Computed values

Within r2SCAN meta-GGA, Li2P2S6 (space group C2/m) is found to have an effective electron mass in the b direction of 1.2 mₑ, a me* (16° from a*) of 1.3 mₑ and an effective electron mass at 16° to the c direction of 3.3 mₑ.
Na3NiIn2O6 (space group C2/m) was studied in r2SCAN+U, where its electron effective mass at 2° from the a axis equals 4.3 mₑ, its effective electron mass in the b direction equals 11 mₑ and its effective electron mass at 2° to the ab-plane normal equals 18 mₑ.
Within r2SCAN meta-GGA, Zn2Tl2RbF7 (space group I4/mmm) is found to have an ab-plane effective electron mass of 0.52 mₑ.
Within r2SCAN+U, TcMnBaO6 (space group P312) is found to have an ab-plane effective electron mass of 3.8 mₑ and an electron effective mass along [001] of 18 mₑ.
Within r2SCAN+rVV10, LiAgNpCl6 (space group P-31c) is found to have an ab-plane effective electron mass of 49 mₑ.
Within r2SCAN+U+rVV10, MoRbH2Cl8 (space group P-1) is found to have a me* (11° from a*) of 1.5 mₑ and an effective mass of electrons at an angle of 2° to the crystallographic b axis of 2.5 mₑ.
Pb3CaCl4F4 (space group P4mm) was studied in r2SCAN meta-GGA, where its ab-plane effective electron mass equals 0.54 mₑ and its electron effective mass along [001] equals 0.55 mₑ.
Within r2SCAN+rVV10, ordered Hf0.75Ti0.25Se2 (space group R-3m) is found to have an ab-plane effective electron mass of 0.46 mₑ and an electron effective mass along [001] of 1.4 mₑ.
Within r2SCAN meta-GGA, Ti2La2SiO9 (space group C2/m) is found to have an effective electron mass in the b direction of 0.84 mₑ.
Within r2SCAN+U+rVV10, K2Cu2MnCl6 (space group C2/m) is found to have an effective electron mass in the b direction of 0.39 mₑ, an effective electron mass at 7° to the c direction of 0.58 mₑ and a me* (7° from a*) of 0.64 mₑ.
LiTlGeF6 (space group P312) was studied in r2SCAN meta-GGA, where its ab-plane effective electron mass equals 0.84 mₑ and its electron effective mass along [001] equals 1.2 mₑ.
Within r2SCAN+rVV10, In6CdBr8 (space group R-3) is found to have an ab-plane effective electron mass of 0.49 mₑ and an electron effective mass along [001] of 0.51 mₑ.
Ta2Mn3O8 (space group I41/a) was studied in r2SCAN+U, where its electron effective mass along [001] equals 5.8 mₑ.
Within r2SCAN+rVV10, FeGeOTe (space group Pbcm) is found to have an effective electron mass in the b direction of 1.4 mₑ and an electron effective mass along [001] of 1.6 mₑ.
Within r2SCAN+rVV10, RbSrCdCl5 (space group C2/c) is found to have an effective electron mass in the b direction of 0.52 mₑ, an effective mass of electrons at an angle of 15° to [101] of 0.54 mₑ and an effective mass of electrons at an angle of 9° to [10−1] of 0.60 mₑ.
Within r2SCAN meta-GGA, BaLi3P2 (space group C2/m) is found to have an electron effective mass along [001] of 0.33 mₑ, an effective electron mass in the b direction of 0.79 mₑ and a me* (⊥ bc) of 12 mₑ.
Within r2SCAN meta-GGA, Na2K2F5 (space group C2/m) is found to have an effective mass of electrons at an angle of 8° to [10−1] of 31 mₑ.
Within r2SCAN meta-GGA, Ni3Tl2S4 (space group Fmmm) is found to have a conduction-band effective mass along a of 0.40 mₑ, an electron effective mass along [001] of 0.71 mₑ and an effective electron mass in the b direction of 1.2 mₑ.
Within r2SCAN+rVV10, magnesium hexafluoroantimonate (MgSb2F12) (space group C2) is found to have an effective mass of electrons at an angle of 21° to [101] of 0.76 mₑ and an electron effective mass perpendicular to that direction of 0.78 mₑ.
GaAuLa2Te5 (space group Cmc21) was studied in r2SCAN+rVV10, where its conduction-band effective mass along a equals 0.15 mₑ, its effective electron mass in the b direction equals 0.19 mₑ and its electron effective mass along [001] equals 0.40 mₑ.
C4H20Cl4CoN2O4 (space group P-1) was studied in r2SCAN+U+rVV10, where its conduction-band effective mass along a equals 17 mₑ.
Rb2KPuO5 (space group Immm) was studied in r2SCAN meta-GGA, where its conduction-band effective mass along a equals 2.0 mₑ and its effective electron mass in the b direction equals 20 mₑ.
C16H18 (space group C2/c) was studied in r2SCAN+rVV10, where its effective electron mass in the b direction equals 1.3 mₑ, its electron effective mass at 20° from the a axis equals 2.7 mₑ and its effective electron mass at 20° to the ab-plane normal equals 5.2 mₑ.
GaK2Sb2 (space group Pnma) was studied in r2SCAN+rVV10, where its conduction-band effective mass along a equals 0.48 mₑ, its effective electron mass in the b direction equals 1.5 mₑ and its electron effective mass along [001] equals 1.9 mₑ.